Computed values

Within DD-r2SCAN, interstitial Y in diamond cubic Si in Fd-3m (net spin 1 μB at charge +2 and 2 μB at charge +1) (remark: the spin is unsure; from an extrapolated curve; such barriers missed their lab check, and real ones can be far lower) is found to have a classical thermal barrier for electron capture from the 1D configuration-coordinate model, starting charge state +2 of 1.33 eV and a classical thermal barrier for hole capture from the 1D configuration-coordinate model, starting charge state +1 of 1.02 eV.